Simulation summary

transition-state theory on optB88-vdW//r²SCAN+rVV10 predicts that the reaction [C2H3O2]* + Ru(EtCp)2 → EtCp* + [C2H3O2]Ru(EtCp)* (Ru(EtCp)2 = bis(ethylcyclopentadienyl)ruthenium) at a full inhibitor layer of acetic acid (bound by AcOH + OH* → C2H3O2* + H2O; 5.6 per nm²), less one molecule per cell, on OH-covered Cu2O(100) (5.6 bridging OH per nm²), a model for native Cu oxide (supercell area 1.43 nm², p_gas = 10 Pa) (remark: not checked against measurements; from a constrained structure, not a true saddle; the constraint may raise the top; with estimated vibrations) has a log10 of the rate constant from the adsorbed state in s⁻¹ at 250 °C of -20.6.

DFT-r2SCAN gives Si_Ni at the Σ5 (210)[001] STGB of CsCl-type NiAl (replacing nickel 0.3 Å from the grain-boundary plane, one solute atom for every 0.73 nm²) (remark: not checked against measurements) a segregation energy E_seg (zero: solute substituting in bulk NiAl, negative: bound) of -1.37 eV.

transition-state theory on r²SCAN+rVV10 gives the reaction hexyne → C6H10* (in which its C bonds to the surface's N; hexyne = 3-hexyne) on bare (100) face of TiN (supercell area 1.16 nm², p_gas = 10 Pa) (remark: this method missed its lab check on sticking probabilities; the product can fall back, so it assumes a further step that takes 1 s; with estimated vibrations) a log₁₀ of the net reaction rate per surface site (s⁻¹) at 150 °C, side reactions ignored of -2.6, a log₁₀ of the net reaction rate per surface site (s⁻¹) at 250 °C, side reactions ignored of -4.5, a log₁₀ of the net reaction rate per surface site (s⁻¹) at 350 °C, side reactions ignored of -5.9 and a log₁₀ of the net reaction rate per surface site (s⁻¹) at 450 °C, side reactions ignored of -6.9.

r²SCAN-D4//ωB97X-D3(BJ) gives the gas-phase dissociative electron attachment e⁻ + MnCpF → MnCp⁻ + F (remark: not checked against measurements) a 0 K thermochemical limit for the reaction of 5.08 eV.

PBEsol ΔSCF on r²SCAN+rVV10 geometries gives a surface Ge atom (bonded to 4 Ge; 2.9 Å below the surface's top heavy atom; one of 9 alike) of Ge(111), with one Cl on each top Ge atom (remark: a 3p hole stands in for the 3d one) a Ge 3d5/2 binding energy (referenced to the vacuum level, calibrated to one measured line) of 35.32 eV and an EB(Ge 3d5/2) − EB(substrate Ge 3d5/2) of -0.08 eV.

CCSD(T)//ωB97X-D3(BJ) predicts that gaseous RuCp (name: (cyclopentadienyl)ruthenium) (remark: not checked against measurements; a ground state's spin is unsure) has an adiabatic electron affinity of 0.55 eV and a vertical detachment energy of the anion of 1.03 eV.

ωB97M-V/SMD//B3LYP-D4 predicts that the first transition state in the aqueous cleavage of the Si-N bond of Si(NH2)2-NH in the ring Si(NH2)2NH(SiH2NH) (a cluster model of silicon nitride) by water (helped by H3PO4) (3 further explicit waters, etchant at 1 mol/L, associative path; at this point: Si-O forms) has a Wiberg bond index (WBI) for the Si-N bond to the departing group of 0.78, an intrinsic atomic orbital (IAO) charge on the Si center of 1.74 e, a partial charge on the leaving nitrogen from intrinsic atomic orbital analysis of -1.17 e and a Wiberg bond order of the Si–O bond being formed of 0.14.

DD-RSH-CAM gives a strontium atom occupying a lanthanum lattice site in hexagonal La2O3 in P-3m1, No. 164 (remark: r2SCAN misplaces the host's 4f levels; the host's gap may be too wide; this method missed its lab check) a (2+/+) level relative to the valence band maximum of 0.90 eV, a (2+/+) level's depth below the conduction band minimum of 5.39 eV, a (+/−) level relative to the valence band maximum of 1.82 eV and a (+/−) level's depth below the conduction band minimum of 4.46 eV.